Simulation summary

Calculations on GdInAl2 in P4/mmm, #123 with PBEsol yield a C13 of 35.46 GPa, a C33 of 140.4 GPa, a C44 of 51.59 GPa, a maximum zone-centre vibrational frequency of the computational cell of 257.3 cm⁻¹, a largest local magnetic moment (spin contribution) of 7.005 μ_B and a Poisson's ratio (Voigt–Reuss–Hill average) of 0.205.
With HSE06, we obtain for BaCo3Pb2 in P6/mmm (remark: doubtful: the cell isn't fully relaxed) a C13 of 35.82 GPa, a C33 of 97.68 GPa, a C44 of 15.08 GPa, a maximum zone-centre vibrational frequency of the computational cell of 175.6 cm⁻¹, a largest local magnetic moment (spin contribution) of 2.109 μ_B and a Poisson's ratio (Voigt–Reuss–Hill average) of 0.380.